Computed values

At the RPBE level, Ti on a Ni site at the Σ9 (221)[11̄0] symmetric tilt grain boundary of CsCl-structured NiAl (solute concentration at the boundary of 1 atom/0.74 nm²) (remark: not checked against measurements; the cut leaves faces that lie above the crystal's plain ones) shows a Rice-Wang change in work of separation per solute atom, solute left in its as-cleaved position (negative if embrittling) of -0.02 eV.

At the DD-PBE0 on HSE06 geometries level, As substituting for O in corundum (aluminium oxide) (charge 0, spin 1/2, about C2 symmetry, nucleus: Al with 5 O at 1.78 to 2.18 Å, 2.28 Å from the atom with the most spin, mean of 2 alike) shows a ²⁷Al quadrupolar coupling constant of -12.9 MHz and an integrated spin magnetization in the atom's Voronoi volume of 0.048 electrons.

At the r2SCAN+rVV10 level, polar orthorhombic HfO₂ (space group 29) with cation-site In at 12.5% and compensating O vacancies on 3.12% of the O sublattice (zero pressure, single Hf₂₈In₄O₆₂ SQS realization, uniform (no nucleation or domain walls) switching through the tetragonal phase) (remark: the tetragonal structure is no minimum here, so the path may pass by others) shows an average anion displacement relative to the cations of 0.474 Å and an average effective charge carried by an anion during switching of -1.95 e.

According to GGA-PBEsol, a monovacancy in Ag (metallic silver) (remark: this method missed its lab check) has an isotropic elastic dipole (positive for lattice expansion) of -3.9 eV.

According to r2SCAN+rVV10//rev-vdW-DF2, CH₂CHCHO on Cu(111) (remark: the same calculation in rev-vdW-DF2 missed its lab check) has a ΔE_ads (negative for stable adsorption) of -1.31 eV and a formation energy taking CH₄(g), H₂O(g) and H₂(g) as reference states of 3.85 eV.

According to ωB97M-V//ωB97X-D3(BJ), gaseous Co(CO)2(NO)(NH3) (name: amminedicarbonyl(nitrosyl)cobalt) (remark: spin-contaminated) has a Co 3d component of the MO emptied upon vertical ionization of 47 %, a N 2p component of the MO emptied upon vertical ionization of 24 %, an O 2p component of the MO emptied upon vertical ionization of 20 %, a C 2p component of the MO emptied upon vertical ionization of 4 % and a root-mean-square radius of the orbital emptied on vertical ionisation of 1.6 Å.

According to HISS, the Co interstitial in monoclinic hafnium dioxide (spin magnetic moments of 2 and 1 μB in charge states +1 and 0, respectively, metastable in charge state +1) (remark: the host also self-traps holes; such values missed their lab check) has an emission linewidth at 0 K for hole capture by the 0 charge state of 0.50 eV.

At the ωB97X-D3(BJ) level, the transition state of the gas-phase ligand exchange SiCl4 + SiH2Cl2 → SiHCl3 + SiHCl3 (singlet path) shows a length of the breaking Si–Cl bond of 2.29 Å, an order of the breaking silicon-chlorine bond from Mayer analysis of 0.67, a length of the breaking Si–H bond of 1.70 Å, an order of the breaking silicon-hydrogen bond from Mayer analysis of 0.41, a Si···H separation in the nascent bond of 1.60 Å and a Mayer bond order (MBO) of the Si–H bond being formed of 0.54.